With PET-OMAD-S (machine-learned potential), we obtain for InGa3Al2N6 (space group P-4m2) an elastic constant C44 of 119.6 GPa, a Hill-averaged Poisson ratio of 0.284, an estimated Vickers hardness (empirical correlation) of 13.35 GPa, a polycrystalline longitudinal sound velocity of 7.326 km/s, a transverse sound velocity vt of the polycrystalline aggregate of 4.022 km/s and a Debye characteristic temperature from elastic data of 588.1 K.
With PBEsol, we obtain for ordered Cd0.75Hg0.25S0.5Te0.5 (space group R3m) an elastic constant C44 of 12.53 GPa, a Hill-averaged Poisson ratio of 0.362, a polycrystalline longitudinal sound velocity of 3.345 km/s, a transverse sound velocity vt of the polycrystalline aggregate of 1.557 km/s and a Debye characteristic temperature from elastic data of 169.2 K.
With SevenNet-0 (machine-learned potential), we obtain for KBC (space group P63/mmc) (remark: doubtful: it relaxed to a cell whose proportions differ from the given one's by over 8%) an elastic constant C44 of 10.39 GPa, a Hill-averaged Poisson ratio of 0.344, a polycrystalline longitudinal sound velocity of 7.835 km/s, a transverse sound velocity vt of the polycrystalline aggregate of 3.821 km/s and a Debye characteristic temperature from elastic data of 545.2 K.
Calculations on MgAgIn (space group F-43m) with r²SCAN yield an elastic constant C44 of 18.28 GPa, a Hill-averaged Poisson ratio of 0.367, a polycrystalline longitudinal sound velocity of 3.684 km/s, a transverse sound velocity vt of the polycrystalline aggregate of 1.687 km/s and a Debye characteristic temperature from elastic data of 199.6 K.
Calculations on ScCuTe2 (space group R3m) with MACE-MPA-0 (machine-learned potential) yield an elastic constant C44 of 16.95 GPa, a Hill-averaged Poisson ratio of 0.315, a polycrystalline longitudinal sound velocity of 3.830 km/s, a transverse sound velocity vt of the polycrystalline aggregate of 1.991 km/s and a Debye characteristic temperature from elastic data of 221.4 K.
With PET-MAD-S 1.6 (machine-learned potential), we obtain for Ti4MoPd3 (space group P4/mmm) an elastic constant C44 of 51.51 GPa, a Hill-averaged Poisson ratio of 0.395, a polycrystalline longitudinal sound velocity of 4.937 km/s, a transverse sound velocity vt of the polycrystalline aggregate of 2.061 km/s and a Debye characteristic temperature from elastic data of 276.9 K.
With MACE-MPA-0 (machine-learned potential), we obtain for BaCuIn5 (space group P4/mmm) an elastic constant C44 of 15.07 GPa, a Hill-averaged Poisson ratio of 0.286, a polycrystalline longitudinal sound velocity of 2.993 km/s, a transverse sound velocity vt of the polycrystalline aggregate of 1.637 km/s and a Debye characteristic temperature from elastic data of 181.0 K.
With MACE-MPA-0 (machine-learned potential), we obtain for MgAg2ZrSe4 (space group I-42m) an elastic constant C44 of 9.59 GPa, a Hill-averaged Poisson ratio of 0.398, a polycrystalline longitudinal sound velocity of 3.208 km/s, a transverse sound velocity vt of the polycrystalline aggregate of 1.319 km/s and a Debye characteristic temperature from elastic data of 145.2 K.
With PET-OMat-S (machine-learned potential), we obtain for ZrTaNb (space group I4mm) an elastic constant C44 of 18.63 GPa, a Hill-averaged Poisson ratio of 0.394, a polycrystalline longitudinal sound velocity of 4.025 km/s, a transverse sound velocity vt of the polycrystalline aggregate of 1.685 km/s and a Debye characteristic temperature from elastic data of 209.4 K.
With PBEsol, we obtain for TiIrCo4 (space group F-43m) an elastic constant C44 of 112.8 GPa, a maximum atom-resolved spin moment of 1.506 μ_B, a Hill-averaged Poisson ratio of 0.310, a polycrystalline longitudinal sound velocity of 5.870 km/s, a transverse sound velocity vt of the polycrystalline aggregate of 3.078 km/s and a Debye characteristic temperature from elastic data of 450.8 K.
Calculations on Ca2MgNAs (space group P4/mmm) with PBEsol yield an elastic constant C44 of 63.77 GPa, a Hill-averaged Poisson ratio of 0.174, a polycrystalline longitudinal sound velocity of 6.686 km/s, a transverse sound velocity vt of the polycrystalline aggregate of 4.199 km/s and a Debye characteristic temperature from elastic data of 517.4 K.
Calculations on wurtzite BeTe (space group P63mc) with PBEsol yield an elastic constant C44 of 33.33 GPa, a highest phonon frequency at q = 0 for the cell used in the calculation of 509.6 cm⁻¹, a Hill-averaged Poisson ratio of 0.225, a polycrystalline longitudinal sound velocity of 4.715 km/s, a transverse sound velocity vt of the polycrystalline aggregate of 2.808 km/s and a Debye characteristic temperature from elastic data of 329.9 K.